RPBE//rev-vdW-DF2 run on elementary step SiHI* → SiH* + I* on the Si-terminated (011) surface of PtSi (axes b < a < c) (remark: not checked against measurements) finished: reaction energy relative to isolated adsorbed species, without coadsorbate interactions = -0.40 eV
rev-vdW-DF2//r2SCAN+rVV10 run on pristine Ir(111) surface, etch step ClF3(g) → Cl (on 3 Ir) + 3 F (each on 1 Ir) (ClF3 breaking its Cl-F bond), 1.02 nm² supercell (remark: not checked against measurements) finished: reaction energy relative to the separated reactants = -6.45 eV
r2SCAN+rVV10//rev-vdW-DF2 run on the reaction CH3NCH2* → CH3NCH* + H* on Si-terminated CoSi2(111) (remark: not checked against measurements) finished: reaction energy relative to isolated adsorbed species, without coadsorbate interactions = -0.18 eV
r2SCAN+rVV10//rev-vdW-DF2 run on dissociation of adsorbed Al(C₂H₅)Br into adsorbed AlBr and C₂H₅ on the Al-terminated Al₃Ta(110) surface (remark: this method puts whole depositions too far uphill; the surface itself rearranges) finished: reaction energy relative to isolated adsorbed species, without coadsorbate interactions = 0.79 eV
r2SCAN+rVV10//rev-vdW-DF2 run on reaction (MeCp)* → cyclo[C(CH2)CHCHCHCH]* + H* on Pt(111) (remark: not checked against measurements) finished: reaction energy relative to isolated adsorbed species, without coadsorbate interactions = -0.47 eV
optB88-vdW//r2SCAN+rVV10 run on pristine Ru(0001), reaction OctPO3H2 → C8H18O3P* + H* (by O-H scission; OctPO3H2 = octylphosphonic acid), surface cell area 1.57 nm² (remark: not checked against measurements) finished: E(adsorbed products) − E(separated reactants) = -2.87 eV
HSE06-D3(BJ)//r2SCAN+rVV10 run on wurtzite-type CoO(0001) surface with a bridging OH coverage of 5.7 nm⁻² (model of the native oxide of Co), reaction Ru(dmbd)(CO)3 → Ru(dmbd)(CO)2* + CO (Ru(dmbd)(CO)3 = tricarbonyl(2,3-dimethylbutadiene)ruthenium), surface cell area 1.40 nm² (remark: not checked against measurements) finished: E(adsorbed products) − E(separated reactants) = 0.30 eV, reaction energy from the separated reactants to the separated products = 0.38 eV, desorption energy of the gaseous by-product = 0.08 eV
optB88-vdW//r2SCAN+rVV10 run on NiAl(110) (clean surface), reaction HfCl4 → HfCl3* + Cl* at a full inhibitor layer of aniline (bound by aniline → C6H6N* + ½ H2; 4.3 per nm²), surface cell area 0.92 nm² (remark: not checked against measurements; the inhibitors move aside, over an unknown barrier) finished: E(adsorbed products) − E(separated reactants) = 0.21 eV
r2SCAN+rVV10//rev-vdW-DF2 run on dissociation of adsorbed CNHC into adsorbed CNC and H on Ni(111) (remark: not checked against measurements) finished: reaction energy relative to isolated adsorbed species, without coadsorbate interactions = -0.21 eV
rev-vdW-DF2 run on elementary step SiHI₃* + * → SiHI₂* + I* on C54-TiSi₂(111) with Si termination (remark: not checked against measurements) finished: reaction energy relative to isolated adsorbed species, without coadsorbate interactions = -1.13 eV
PBE0-D3(BJ) on r2SCAN+rVV10 geometries run on Hf₂Si₂O₅N₂ glass, reaction Hf-N + HF → Hf-F + H-N of one molecule with one Hf-N bond, single typical site, bond length 2.22 Å, target Hf coordination: 3 O and 4 N, leaving N coordination: 4 Hf, angles to the bond at N: 94°, 112°, 113° (remark: the same calculation in r2SCAN+rVV10 missed its lab check on reaction energies; a learned potential made the glass; other bonds change too; the search is unsure in glasses with a metal; the molecule splits at another bond first; the attacked bond doesn't fully break) finished: net reaction energy E_rxn (reference: molecule in vacuum and empty glass matrix, negative values favorable) = -0.53 eV
RPBE//rev-vdW-DF2 run on reaction Mo(N(CH3)2)4* → Mo(CH3NCH2)(N(CH3)2)3* + H* on Mo(111) (remark: this method puts whole depositions too far uphill) finished: reaction energy relative to isolated adsorbed species, without coadsorbate interactions = -0.78 eV